AgRuSr2Zn6 (C2/m) was studied in HSE12s, where its volume per atom equals 23.0 Å3/atom.

Mg2MoO5 (Cmcm) was studied in r2SCAN, where its volume per atom equals 11.8 Å3/atom.

Ta6W (C2/m) (+3% biaxial strain in the (010) plane) was studied in r2SCAN, where its volume per atom equals 18.2 Å3/atom.

Cs3Te4V (I-43m) was studied in PET-OMAD-S (machine-learned potential), where its lowest optical phonon frequency at Γ (imaginary shown as negative) equals 31.49 cm⁻¹.

germanium(IV) bromide (GeBr4) (C2/c) (at 8 GPa) was studied in HSE06+D3, where its calculated Eg^dir equals 3.917 eV and its hole effective mass (harmonic mean over directions) equals 0.602 m₀.

Co5Ta (P-62m) was studied in SevenNet-l3i5 (machine-learned potential) (remark: without LO-TO splitting), where its top zone-centre optical mode equals 295 cm⁻¹.

Within PET-OMat-S (machine-learned potential), Ba2O6SeZn (Fm-3m) is found to have a bulk modulus of 119 GPa.

Within PBEsol, neptunium tribromide (NpBr3) (P6_3/m) (+2.4% biaxial strain in the (0001) plane) is found to have a lattice strain perpendicular to the (0001) planes of -2.588 %.

Within SevenNet-l3i5 (machine-learned potential), spinel-type dilithium molybdate is found to have an isotropic shear modulus μ (Hill approximation) of 31.12 GPa, an isotropic Young's modulus in the Voigt–Reuss–Hill (VRH) scheme of 81.65 GPa, an elastic constant C11 of 100.4 GPa, an elastic constant C12 of 58.20 GPa, an elastic constant C44 of 40.39 GPa and a Poisson's ratio νH in the Hill approximation of 0.312.

Pd4TaV3 (P-1) was studied in PBEsol, where its density of electronic states g(E) within roughly 0.4 eV on either side of the Fermi level equals 0.901 states/eV per atom and its total-energy difference E − E(ordered I4mm) equals -6.890 meV atom⁻¹.

Within rev-vdW-DF2, MoSe2Te2Ti (C2/m) is found to have a volume per atom of 23.6 Å3/atom.

Within r2SCAN, Ga2AsSb (Aem2) is found to have a cell length a of 8.364 angstrom, a unit-cell edge length b of 8.355 angstrom, a lattice constant c of 11.76 angstrom, a crystal density of 5.434 g/cm³ and a mean nearest-neighbour (NN) spacing of 2.507 angstrom.